rev-vdW-DF2 gives the reaction Mo(CO)₆(g) + 8 SiHCl₃(g) → MoSi₂(s) + 6 SiCl₄(g) + 6 CO(g) + 4 H₂(g), per Mo(CO)₆ consumed (remark: this method missed its lab check, putting depositions too far uphill) an electronic reaction energy of 3.68 eV, a reaction free energy with each gas at 1 bar (200 °C) of -0.60 eV, a reaction free energy with each gas at 1 bar (300 °C) of -1.39 eV and a reaction free energy with each gas at 1 bar (400 °C) of -2.17 eV. rev-vdW-DF2 predicts that the reaction TiF<sub>4</sub>(g) + 12 SiH<sub>2</sub>I<sub>2</sub>(g) → TiSi<sub>2</sub>(s) + 6 SiI<sub>4</sub>(g) + 4 SiH<sub>3</sub>F(g) + 6 H<sub>2</sub>(g) (remark: this method missed its lab check, putting depositions too far uphill) has an electronic reaction energy of -0.75 eV, a reaction free energy with each gas at 1 bar (200 °C) of -1.39 eV, a reaction free energy with each gas at 1 bar (300 °C) of -1.49 eV and a reaction free energy with each gas at 1 bar (400 °C) of -1.62 eV. RPBE//rev-vdW-DF2 predicts that the reaction WBr5(g) + 5/4 CH3OH(g) → W(s) + 5/4 CO(g) + 5 HBr(g) (remark: this method missed its lab check, putting depositions too far uphill) has an electronic reaction energy of 2.55 eV, a reaction free energy with each gas at 1 bar (200 °C) of -0.60 eV, a reaction free energy with each gas at 1 bar (300 °C) of -1.13 eV and a reaction free energy with each gas at 1 bar (400 °C) of -1.65 eV. RPBE//rev-vdW-DF2 predicts that the reaction 19 Mo2N(s) + Mo(N(CH3)2)4(g) → 8 Mo2C(s) + 23 MoN(s) + 12 H2(g) (remark: this method missed its lab check, putting depositions too far uphill) has an electronic reaction energy of -2.46 eV, a reaction free energy with each gas at 1 bar (200 °C) of -9.83 eV, a reaction free energy with each gas at 1 bar (300 °C) of -10.81 eV and a reaction free energy with each gas at 1 bar (400 °C) of -11.79 eV. r2SCAN+rVV10//rev-vdW-DF2 predicts that the reaction Mo(C6H6)2(g) + 13 NH3(g) → MoN(s) + 12 HCN(g) + 39/2 H2(g) (remark: this method missed its lab check, putting depositions too far uphill) has an electronic reaction energy of 26.85 eV, a reaction free energy with each gas at 1 bar (200 °C) of 11.10 eV, a reaction free energy with each gas at 1 bar (300 °C) of 8.74 eV and a reaction free energy with each gas at 1 bar (400 °C) of 6.34 eV. RPBE//rev-vdW-DF2 gives the reaction 3 MoH2Cp2(g) + 2 Si2Cl6(g) + 12 H2(g) → Mo3Si(s) + 3 SiCl4(g) + 15 C2H4(g) (remark: this method missed its lab check, putting depositions too far uphill) an electronic reaction energy of -4.44 eV, a reaction free energy with each gas at 1 bar (200 °C) of -5.57 eV, a reaction free energy with each gas at 1 bar (300 °C) of -6.19 eV and a reaction free energy with each gas at 1 bar (400 °C) of -6.75 eV. RPBE//rev-vdW-DF2 gives the reaction 5 MoOCl4(g) + 26 SiH2I2(g) → Mo5Si3(s) + 5 SiCl4(g) + 13 SiI4(g) + 5 SiO(g) + 26 H2(g) (remark: this method missed its lab check, putting depositions too far uphill) an electronic reaction energy of -4.95 eV, a reaction free energy with each gas at 1 bar (200 °C) of -13.24 eV, a reaction free energy with each gas at 1 bar (300 °C) of -14.77 eV and a reaction free energy with each gas at 1 bar (400 °C) of -16.32 eV. RPBE//rev-vdW-DF2 predicts that the reaction HfCp2Cl2(g) + SiH3N(CH3)2(g) → HfSi(s) + 2 CpH(g) + CH3NCH2(g) + 2 HCl(g) (remark: this method missed its lab check, putting depositions too far uphill) has an electronic reaction energy of 4.15 eV, a reaction free energy with each gas at 1 bar (200 °C) of 1.90 eV, a reaction free energy with each gas at 1 bar (300 °C) of 1.47 eV and a reaction free energy with each gas at 1 bar (400 °C) of 1.04 eV. rev-vdW-DF2 predicts that the reaction 65/3 CuAl2(s) + Cu(hfac)(cod)(g) → 2/3 Al2O3(s) + 13/3 Al4C3(s) + 2 AlF3(s) + 68/3 CuAl(s) + 13/2 H2(g) (cod: 1,5-cyclooctadiene, hfac: hexafluoroacetylacetonate) (remark: this method missed its lab check, putting depositions too far uphill) has an electronic reaction energy of -28.74 eV, a reaction free energy with each gas at 1 bar (200 °C) of -31.62 eV, a reaction free energy with each gas at 1 bar (300 °C) of -31.86 eV and a reaction free energy with each gas at 1 bar (400 °C) of -32.10 eV. rev-vdW-DF2 gives the reaction Ni(acac)2(g) → Ni(s) + 3 C2H4(g) + 4 CO(g) + H2(g) (acac: acetylacetonate) (remark: this method missed its lab check, putting depositions too far uphill) an electronic reaction energy of 6.92 eV, a reaction free energy with each gas at 1 bar (200 °C) of 0.99 eV, a reaction free energy with each gas at 1 bar (300 °C) of -0.09 eV and a reaction free energy with each gas at 1 bar (400 °C) of -1.16 eV. r2SCAN+rVV10//rev-vdW-DF2 gives the reaction 3 Ni(s) + O3(g) → 3 NiO(s) (remark: not checked against measurements) an electronic reaction energy of -9.33 eV, a reaction free energy with each gas at 1 bar (200 °C) of -8.40 eV, a reaction free energy with each gas at 1 bar (300 °C) of -8.21 eV and a reaction free energy with each gas at 1 bar (400 °C) of -8.03 eV. RPBE//rev-vdW-DF2 gives the reaction Ni(EtCp)2(g) + SiH3CH3(g) → NiSi(s) + 2 cyclo[C(CHCH3)CHCHCHCH](g) + 1/2 C2H4(g) + 3 H2(g) (remark: this method missed its lab check, putting depositions too far uphill) an electronic reaction energy of 1.01 eV, a reaction free energy with each gas at 1 bar (200 °C) of -1.57 eV, a reaction free energy with each gas at 1 bar (300 °C) of -2.01 eV and a reaction free energy with each gas at 1 bar (400 °C) of -2.47 eV.